With DFT (PBEsol), we obtain for MnFe<sub>6</sub>Pt (P4/mmm, #123) a density of states within about 0.2 eV of the Fermi energy of 1.079 states/eV per atom, a near-E<sub>F</sub> spin polarization of 17.28 % and a largest atomic spin magnetic moment of 2.404 Bohr magnetons.
Calculations on AlWMo2 (P2/m) (+0.8% biaxial strain in the (100) plane) with r2SCAN meta-GGA yield a density of states within about 0.2 eV of the Fermi energy of 0.632 states/eV per atom, a ⟨v<sub>F</sub>⟩ of 4.380 10⁵ m/s, a total energy per atom referenced to zero strain of 2.592 meV atom⁻¹ and a mean in-plane stress σ<sub>∥</sub> (positive = tensile) of 3.580 GPa.
With DFT (PBE), we obtain for NiHf<sub>2</sub> (Fm-3m, #225) a density of states within about 0.2 eV of the Fermi energy of 1.554 states/eV per atom and a ⟨v<sub>F</sub>⟩ of 2.672 10⁵ m/s.
With PBE+D3(BJ), we obtain for Hf<sub>2</sub>TaS<sub>3</sub>Se<sub>3</sub> (P3m1, #156) (-1.2% biaxial strain in the (0001) plane) a density of states within about 0.2 eV of the Fermi energy of 0.285 states/eV per atom, a total energy per atom referenced to zero strain of 3.568 meV atom⁻¹ and a mean in-plane stress σ<sub>∥</sub> (positive = tensile) of -2.004 GPa.
Calculations on Co2ZrSnH6 (Amm2) (+1.6% biaxial strain in the (001) plane) with r2SCAN meta-GGA yield a density of states within about 0.2 eV of the Fermi energy of 0.164 states/eV per atom, a near-E<sub>F</sub> spin polarization of 34.11 % and a largest atomic spin magnetic moment of 1.393 Bohr magnetons.
Calculations on HfZr<sub>3</sub>C<sub>4</sub> (C2/m, #12) (+3% biaxial strain in the (010) plane) with SCAN yield a density of states within about 0.2 eV of the Fermi energy of 0.132 states/eV per atom.
With rev-vdW-DF2, we obtain for HfPdTe<sub>2</sub>S<sub>2</sub> (P2/m, #10) a density of states within about 0.2 eV of the Fermi energy of 0.296 states/eV per atom.
With MS2, we obtain for a 2D sheet of WZrS<sub>4</sub> (on the lattice of WMoS4) a density of states within about 0.2 eV of the Fermi energy of 0.441 states/eV per atom.
Calculations on Mn<sub>3</sub>Ir<sub>2</sub>Al<sub>3</sub> (P-6m2, #187) (+2% uniaxial strain along [0001], other dimensions held) with DFT (PBE) yield a density of states within about 0.2 eV of the Fermi energy of 0.604 states/eV per atom, a near-E<sub>F</sub> spin polarization of -31.16 %, a largest atomic spin magnetic moment of 3.466 Bohr magnetons, a total energy per atom referenced to zero strain of 3.862 meV atom⁻¹ and an axial stress under uniaxial loading (tensile positive) of 4.357 GPa.
With DFT (PBEsol), we obtain for TaNb2N3 (P-6m2) (+2% uniaxial strain along [11-20]) a density of states within about 0.2 eV of the Fermi energy of 0.088 states/eV per atom, a total energy per atom referenced to zero strain of 6.546 meV atom⁻¹ and an axial stress under uniaxial loading (tensile positive) of 10.05 GPa.
Calculations on HfTi2NbSi4 (Pmmm) with r2SCAN+SOC yield a density of states within about 0.2 eV of the Fermi energy of 0.540 states/eV per atom.
With TPSS, we obtain for BaY<sub>2</sub>Zr (P-6m2, #187) a density of states within about 0.2 eV of the Fermi energy of 1.305 states/eV per atom.
With DFT-LDA, we obtain for CuInSi (I4mm, #107) (remark: doubtful) a density of states within about 0.2 eV of the Fermi energy of 0.433 states/eV per atom and a ⟨v<sub>F</sub>⟩ of 10.23 10⁵ m/s.
With DFT (PBEsol), we obtain for MnCo<sub>4</sub>Ni<sub>3</sub> (P-4m2, #115) (+3% biaxial strain in the (100) plane, other dimensions held) a density of states within about 0.2 eV of the Fermi energy of 0.941 states/eV per atom, a near-E<sub>F</sub> spin polarization of -50.39 %, a largest atomic spin magnetic moment of 3.226 Bohr magnetons, a total energy per atom referenced to zero strain of 25.02 meV atom⁻¹ and a mean in-plane stress σ<sub>∥</sub> (positive = tensile) of 11.92 GPa.
With rVV10, we obtain for AlW<sub>3</sub>Mo<sub>4</sub> (P2, #3) a density of states within about 0.2 eV of the Fermi energy of 0.558 states/eV per atom.
With r2SCAN meta-GGA, we obtain for Ag2NiSn (Fm-3m) a density of states within about 0.2 eV of the Fermi energy of 0.482 states/eV per atom and a ⟨v<sub>F</sub>⟩ of 6.850 10⁵ m/s.
With r2SCAN meta-GGA, we obtain for AgPrH<sub>2</sub> (P-3m1, #164) (at 1.5 GPa) a density of states within about 0.2 eV of the Fermi energy of 0.370 states/eV per atom, a ⟨v<sub>F</sub>⟩ of 1.589 10⁵ m/s, a near-E<sub>F</sub> spin polarization of 66.57 % and a largest atomic spin magnetic moment of 1.885 Bohr magnetons.
With DFT (PBEsol), we obtain for WMoGe<sub>2</sub>Si<sub>2</sub> (C2/m, #12) (+0.75% biaxial strain in the (010) plane) a density of states within about 0.2 eV of the Fermi energy of 0.156 states/eV per atom, a total energy per atom referenced to zero strain of 2.219 meV atom⁻¹ and a mean in-plane stress σ<sub>∥</sub> (positive = tensile) of 3.337 GPa.
Calculations on V2CuAl (P3m1) with DFT (PBEsol) yield a density of states within about 0.2 eV of the Fermi energy of 1.020 states/eV per atom and a ⟨v<sub>F</sub>⟩ of 2.350 10⁵ m/s.
Calculations on Y2AlSi2 (Immm) (+1.5% biaxial strain in the (001) plane) with r2SCAN meta-GGA yield a density of states within about 0.2 eV of the Fermi energy of 0.454 states/eV per atom, a total energy per atom referenced to zero strain of 5.016 meV atom⁻¹ and a mean in-plane stress σ<sub>∥</sub> (positive = tensile) of 2.578 GPa.
Calculations on CeYLu<sub>2</sub>O<sub>6</sub> (R32, #155) with DFT (PBEsol) yield a density of states within about 0.2 eV of the Fermi energy of 0.757 states/eV per atom, a near-E<sub>F</sub> spin polarization of 100 % and a largest atomic spin magnetic moment of 0.945 Bohr magnetons.
With DFT (PBEsol), we obtain for LuYNi<sub>4</sub>Si<sub>4</sub> (C2/m, #12) (+0.75% biaxial strain in the (001) plane) a density of states within about 0.2 eV of the Fermi energy of 0.614 states/eV per atom, a total energy per atom referenced to zero strain of 1.420 meV atom⁻¹ and a mean in-plane stress σ<sub>∥</sub> (positive = tensile) of 2.138 GPa.
Calculations on HfPtSi<sub>2</sub> (Pmmm, #47) (on the lattice of TiPtSi2) with DFT (PBEsol) yield a density of states within about 0.2 eV of the Fermi energy of 0.435 states/eV per atom and a ⟨v<sub>F</sub>⟩ of 5.970 10⁵ m/s.
With r2SCAN meta-GGA, we obtain for HfZrW<sub>2</sub>Mo<sub>2</sub> (Imm2, #44) (at 3 GPa) a density of states within about 0.2 eV of the Fermi energy of 0.444 states/eV per atom.
With LAK, we obtain for HfTiSi2 (P21/m) (+2.4% biaxial strain in the (001) plane) a density of states within about 0.2 eV of the Fermi energy of 0.252 states/eV per atom.
With DFT (PBEsol), we obtain for Pt (Fm-3m) a density of states within about 0.2 eV of the Fermi energy of 1.889 states/eV per atom and a ⟨v<sub>F</sub>⟩ of 4.146 10⁵ m/s.
With DFT-LDA, we obtain for GaVGe2 (R3m) (on the lattice of InVGe2) a density of states within about 0.2 eV of the Fermi energy of 0.565 states/eV per atom and a ⟨v<sub>F</sub>⟩ of 3.730 10⁵ m/s.
Calculations on Cu3Al (Pmmn) (-3% biaxial strain in the (001) plane) with r2SCAN meta-GGA yield a density of states within about 0.2 eV of the Fermi energy of 0.268 states/eV per atom and a mean in-plane stress σ<sub>∥</sub> (positive = tensile) of -8.394 GPa.
With DFT (PBE), we obtain for Ga<sub>2</sub>Pt (P4/mmm, #123) a density of states within about 0.2 eV of the Fermi energy of 0.513 states/eV per atom and a ⟨v<sub>F</sub>⟩ of 6.736 10⁵ m/s.
Calculations on V2SSe2 (P-3m1) (at 1 GPa) with rSCAN (remark: doubtful) yield a density of states within about 0.2 eV of the Fermi energy of 0.525 states/eV per atom and a near-E<sub>F</sub> spin polarization of 100 %.
Calculations on BaCr<sub>2</sub>Bi<sub>2</sub>O (P4/mmm, #123) with revPBE yield a density of states within about 0.2 eV of the Fermi energy of 0.655 states/eV per atom, a near-E<sub>F</sub> spin polarization of 80.64 % and a largest atomic spin magnetic moment of 2.759 Bohr magnetons.
Calculations on Al2NI (P-6m2) with SCAN yield a density of states within about 0.2 eV of the Fermi energy of 0.154 states/eV per atom.